LAK on r2SCAN geometries run on amorphous In-Ga-Zn-O (In:Ga:Zn = 2:3:1), Ga atom (bonded to 4 O at 1.81 to 1.87 Å) (the lower in coupling of 2 such), melt-quench model no. 4, without defects (remark: such values missed their lab check; a learned potential made the glass) finished: quadrupole coupling C_Q of ⁷¹Ga = -16.0 MHz
r2SCAN on HSE06 geometries run on GaAs, N–Si defect pair (N_As–Si_Ga), charge 0, spin 1/2, about Cs symmetry, nucleus: Ga with 1 N at 2.16 Å and 3 As at 2.50 to 2.51 Å, 3.34 Å from the atom with the most spin, mean of 2 alike (remark: this charge is never the stable one; probably depends on the cell's size) finished: net spin on the atom (in its Voronoi cell) = 0.067 electrons
RPBE//rev-vdW-DF2 run on elementary step Co(CH2CHCH2)(CO)3* ⟶ Co(CO)3* + CH2CHCH2* on CoSi2(111) (Si termination) precovered with 2.7 N(CH3)2/nm², surface cell area 1.49 nm² (remark: the path may rise further; a lower path may have been missed; only an estimate, as no saddle converged; the reactant is unbound in this method, so this means little) finished: activation barrier from the adsorbed reactant = 1.36 eV
DD-PBE0 on HSE06 geometries run on rutile GeO2, substitutional Cr impurity at the Ge site (Cr_Ge), charge +1, spin 1/2, about D2h symmetry, nucleus: O with 1 Cr at 1.88 Å and 2 Ge at 1.91 Å, 1.88 Å from the atom with the most spin, mean of 2 alike finished: isotropic ¹⁷O hyperfine coupling a = 2.91 MHz, axial ¹⁷O hyperfine coupling b (A∥ = a + 2b) = -2.21 MHz, quadrupole coupling eQVzz/h of ¹⁷O = 5.93 MHz, net spin on the atom (in its Voronoi cell) = -0.028 electrons
DD-RSH-CAM run on 2H-MoTe2 [P63/mmc], interstitial W (remark: this charge state isn't settled) finished: distance from the W atom to its nearest neighbour, Mo (charge +1) = 2.59 Å, distance from the W atom to its nearest neighbour, Mo (charge 0) = 2.58 Å, distance from the W atom to its nearest neighbour, Mo (charge -2) = 2.58 Å
PBEsol on HSE06 geometries run on ZrSiO4 [I41/amd, No. 141], P–vacancy defect pair (P_Si–V_Zr), charge 0, spin 1/2, about C1 symmetry, nucleus: Zr with 8 O at 2.12 to 2.28 Å, 4.22 Å from the atom with the most spin (remark: this charge is never the stable one; the isotropic part lacks core polarization) finished: axial ⁹¹Zr hyperfine coupling b (A∥ = a + 2b) = -0.20 MHz
rev-vdW-DF2 run on the reaction Al(CH3)3* → Al(CH3)2* + CH3* on Al/Sc-terminated Al3Sc(111) precovered with 4.3 N(CH3)2 per nm², 1.16 nm² cell (remark: this method puts whole depositions too far uphill; the surface itself rearranges) finished: reaction energy (each species adsorbed separately) = -0.11 eV
harmonic transition-state theory on rev-vdW-DF2 run on MoCl5* → MoCl4* + Cl* on Mo(321) already carrying 10.8 × 10¹⁴ NH/cm², surface cell area 1.11 nm² (remark: this method missed its lab check on clean surfaces' barriers; the layer rearranges into a higher form than its reference, and a lower one may exist; the saddle has no imaginary mode on a rigid slab; may be too fast, as any rise to the separated fragments isn't counted) finished: log10 of the forward rate constant in s⁻¹ (200 °C) = 10.5, log10 of the forward rate constant in s⁻¹ (300 °C) = 10.9, log10 of the forward rate constant in s⁻¹ (400 °C) = 11.1